With HSE06 ΔSCF on r2SCAN+rVV10 geometries, we obtain for a Hf atom (in HfI3; bonded to 3 I, and to 3 O of the surface) of reacted HfI4 (split into HfI3 (on Hf and O) and I (on Hf)) on hydroxylated monoclinic HfO2(-111) surface (2.3 terminal OH/nm², 2.3 bridging OH/nm²) (adsorption density 0.76 nm⁻²) (remark: its lab check passed, but had no case like this; its calibration, in a metal, may not carry over; other products may be lower; less sure for a transition metal in a compound) a Hf 4f7/2 core-electron binding energy (CEBE) from the adsorbate-free substrate's vacuum level on a scale anchored to one measured line of 21.93 eV.